When LiAgScAlS4 [I-4] is calculated with r²SCAN, the effective mass of electrons is 0.94 mₑ.

When C4H4N6S2 [C2/c] is calculated with r2SCAN+D3(BJ), the distance from nitrogen to the closest atom in its first coordination shell is 1.045 Å and the maximum distance from N to its first-shell neighbors is 1.366 Å.

We ran rVV10 on C16H10HgN4O2 [P-1] and found that its effective mass of electrons is 1.04 mₑ.

We ran HSE on Y3Ni3Cd2N2 [R-3m] (remark: doubtful: it includes the strain energy of another functional's geometry) and found that its formation enthalpy is -0.4 eV per atom.

We ran HSE on Ba2Cd2As2O [I4/mmm] (remark: doubtful) and found that its calculated min. direct gap is 0.342 eV.

We ran PBEsol+D3(BJ) on Rb2SnH5F [I4mm] (+2.25% strain along [100], no Poisson relaxation) and found that its calculated energy gap is 1.8 eV.

We ran r²SCAN on IrBiTe [Pmn2_1] and found that its mass per unit volume is 11.88 g/cc, its mean nearest-neighbor separation is 2.674 Å, its a-axis lattice constant is 4.133 Å, its b-axis length is 5.454 Å, its c is 6.556 Å and its mean bond length between the Bi site and its 4 nearest neighbours is 2.796 Å. Measurements on IrBiTe (pyrite-type derivative) find a density of 12.79 g/cm³ (298 K, X-ray density).

When bismuth monotelluride [Fm-3m] ((001)-plane biaxial strain: +1.5%) is calculated with HSE, the electronic density of states near the Fermi level (within about 0.2 eV) is 0.763 states/eV per atom and the average v_F is 12.24 10⁵ m/s.

When GaAl3P2As2 [Amm2] (-1.6% biaxial strain in the (010) plane) is calculated with PET-OMat-S (machine-learned potential), the strain energy per atom is 5.384 meV per atom and the direction-averaged in-plane stress σ_ip (positive for tension) is -2.480 GPa.

When NbMo7 [P4/mmm] is calculated with SCAN, the electronic density of states near the Fermi level (within about 0.2 eV) is 0.498 states/eV per atom.

We ran SOGGA on Sn2Cd2Se3Te [C2/m] (at 0.5 GPa) and found that its V/N is 25 A^3/atom.

When Cd5ZnSe5Te [Pmm2] is calculated with M06-HF, the calculated energy gap is 6.3 eV.

We ran PET-MAD-S 1.6 (machine-learned potential) on Ta3Nb [Cmcm] (+3.38% shear strain between [001] and [100]) and found that its strain energy per atom is 2.395 meV per atom and its σ_shear is 1.307 GPa.

We ran r²SCAN on LaAg2Cd2 [I4/mmm] and found that its calculated energy gap is 0.0 eV.

We ran r²SCAN on Cu8SnGe [P422] (-0.5% uniaxial strain along [110]) and found that its a-axis lattice constant is 4.869 Å, its c is 5.920 Å, its mass per unit volume is 8.278 g/cc, its mean nearest-neighbor separation is 2.431 Å, its distance from copper to the closest atom in its first coordination shell is 2.387 Å and its maximum distance from Cu to its first-shell neighbors is 2.764 Å.

When VNi7 [I4/mmm] is calculated with r²SCAN, the V/N is 11 A^3/atom.